When rhombohedral Rb4Pt3S5(0001) surface (space group R-3, rhombohedral) is calculated with DFT (r2SCAN), the IP is 3.22 eV.
We ran r2SCAN+rVV10 on monoclinic Mg2Cd2Te3Se(101) surface (space group C2, monoclinic) and found that its IP is 5.94 eV.
We ran DFT (r2SCAN) on the (102) surface of Ag2BeSiTe4 (space group I-42m) and found that its IP is 5.18 eV.
We ran DFT (r2SCAN) on calcite-type aluminum orthoborate(10-14) surface and found that its IP is 7.83 eV.
When monoclinic Sr2Mg2Sb3(10-1) surface (space group C2/m, monoclinic) is calculated with r2SCAN+rVV10, the IP is 3.66 eV.
When cubic Tl3AsS3(100) surface (space group P213, cubic) is calculated with r2SCAN+rVV10, the IP is 4.62 eV.
We ran r2SCAN+U on monoclinic Zn2WO4(010) surface (space group C2/c, monoclinic) and found that its IP is 6.06 eV.
We ran DFT (r2SCAN) on rhombohedral NaErO2(10-14) surface (space group R-3m, rhombohedral) (remark: 4f levels left out) and found that its IP is 4.67 eV.
We ran DFT (r2SCAN) on the (001) surface of Cu2CdTiTe4 (space group P-42m) and found that its IP is 4.87 eV.
We ran DFT (r2SCAN) on the (100) surface of Ge2As2S7 (space group Pc) and found that its IP is 6.69 eV.
When hexagonal La5Si3O13(10-10) surface (space group P63/m, hexagonal) is calculated with DFT (r2SCAN), the IP is 4.09 eV.
We ran DFT (r2SCAN) on the (11-20) surface of ZrSnO3 (space group R3m) and found that its IP is 4.86 eV.
When the (111) surface of Cs2VSe3 (space group Cmcm) is calculated with DFT (r2SCAN), the IP is 3.48 eV.
When trigonal PbHgSe2(11-20) surface (space group P3m1, trigonal) is calculated with r2SCAN+rVV10, the IP is 5.27 eV.
We ran DFT (r2SCAN) on monoclinic SrMo2O7(001) surface (space group P21/c, monoclinic) and found that its IP is 8.17 eV.
We ran DFT (r2SCAN) on columbite calcium metaniobate(010) surface and found that its IP is 7.63 eV.